Simulation summary

Task: estimate the RPBE result for Ge dangling-bond defect of the Ge_2O≡Ge type near the interface of HfO2 on Ge(001) (0.4 Å into the Ge from interface 2, the lower (001) face of Ge against HfO2, total charge 0, reaction: Ge-H + H′2 → Ge-H′ + HH′) (remark: one path at one site in one model; an end point may not be fully relaxed; more than one step, with one saddle converged; not checked against measurements).
Answer: activation energy of the reverse reaction 0.51 eV

Task: estimate the HSE06-D3(BJ)//r²SCAN+rVV10 result for the etch step I(g) → I (on the site's own Ge), with none of the surface's bonds parted (the first reaction of I• near the Ge-Ge back bond of (*Ge)3GeI) on Ge(111) covered by 1 ML H (one per top Ge atom) (periodic surface cell, 1.25 nm² in area) (remark: this method missed its lab check on barriers; a barrierless path may exist; a lower path may exist; another bond may react more easily; its electronic state is in doubt; semilocal DFT tends to lower or remove radicals' barriers; the product is barely a minimum; the saddle may be that of another motion).
Answer: E_a,rev 0.00 eV

Task: estimate the HISS result for a near-interfacial Si DB (back bonds to 2 O and 1 Si) in the SiO2/Si0.75Ge0.25(110) structure with Si0.75Ge0.25 constrained in-plane to the Si lattice (1.4 Å into the amorphous SiO2 from interface 1, total charge 0, reaction: Si-H + NH3 → Si-NH2 + H2) (remark: one path at one site in one model; an end point may not be fully relaxed; more than one step, with one saddle converged; not checked against measurements).
Answer: activation energy of the reverse reaction 0.91 eV

Q: What does RPBE//r²SCAN+rVV10 give for the etch step (*O)3SiF + HF(g) + NH3(g) → (*O)2SiF2 + *OH + NH3(g) (HF breaking the Si-O back bond, with NH3 as the proton's relay) on (101) surface of α-cristobalite SiO2 with 4.9 fluorine atoms per square nanometer (simulation box with 1.63 nm² in-plane area) (remark: r2SCAN+rVV10 missed its lab check on barriers; a higher saddle may lie on the way; the saddle covers only a later part of the step; the saddle covers only part of the step)?
A: The reverse activation energy relative to the adsorbed products is 0.67 eV.

Task: estimate the HSE06-D3(BJ)//r²SCAN+rVV10 result for the etch step *ZrF4 + HCl(g) → *ZrF4-Cl + H (on 1 O), where Cl is shared with Zr (HCl splitting its H-Cl bond) on fluorinated monoclinic ZrO2(-111), with 18.0 F per nm² (at a site with one Zr that starts bonded to O at 1.97, O at 1.99, O at 2.24, F at 2.02, F at 2.07, F at 2.16 and F at 2.36 Å, 1.33 nm² cell) (remark: not checked against measurements; a lower path may exist; the product is barely a minimum; the saddle may be that of another motion; the surface is metastable, as it has a lower form).
Answer: activation energy of the reverse reaction 0.00 eV